First-principles data

I4Nb2Se3Te (space group Cm, no. 8); r2SCAN+rVV10; modulus of rigidity: 13 GPa; elastic modulus (E): 32 GPa
Be3Pd4Si (space group Im-3m, no. 229); DFT (r2SCAN); modulus of rigidity: 51 GPa; elastic modulus (E): 142 GPa
AcAl3 (space group P6_3/mmc, no. 194); DFT (r2SCAN); modulus of rigidity: 38 GPa; elastic modulus (E): 95 GPa
Rb2TiCl4 (space group C2/c); r2SCAN+U; modulus of rigidity: 8 GPa; elastic modulus (E): 20 GPa
As2OSr4 (space group I4/mmm, no. 139); DFT (r2SCAN); modulus of rigidity: 36 GPa; elastic modulus (E): 87 GPa
Sc4Rh3Sn (space group R-3m); DFT (r2SCAN); modulus of rigidity: 36 GPa; elastic modulus (E): 99 GPa
wurtzite HgS (space group P63mc); r2SCAN+rVV10; modulus of rigidity: 13 GPa; elastic modulus (E): 37 GPa
InAl3Sb4 (space group I-42m); DFT (r2SCAN); modulus of rigidity: 30 GPa; elastic modulus (E): 75 GPa
Co2LaNaO5 (space group P2_12_12_1, no. 19); r2SCAN+U; modulus of rigidity: 50 GPa; elastic modulus (E): 132 GPa
N12Sc11Th (space group C2/m, no. 12); DFT (r2SCAN); modulus of rigidity: 146 GPa; elastic modulus (E): 354 GPa
Si2Ta2V (space group P4/mbm, no. 127); DFT (LDA); modulus of rigidity: 134 GPa; elastic modulus (E): 335 GPa
B4C2CaTh (space group R-3m, no. 166); DFT (r2SCAN); modulus of rigidity: 100 GPa; elastic modulus (E): 242 GPa
As4Ho3O16Tl (space group P-4m2, no. 115); r2SCAN+rVV10; modulus of rigidity: 58 GPa; elastic modulus (E): 155 GPa
AgO3Os (space group F-43m, no. 216); DFT (r2SCAN); modulus of rigidity: 73 GPa; elastic modulus (E): 189 GPa
Mo3GaB3 (space group Cmcm); DFT (r2SCAN); modulus of rigidity: 169 GPa; elastic modulus (E): 420 GPa
Hf4Zr16O37S (space group P1); DFT (r2SCAN); modulus of rigidity: 80 GPa; elastic modulus (E): 209 GPa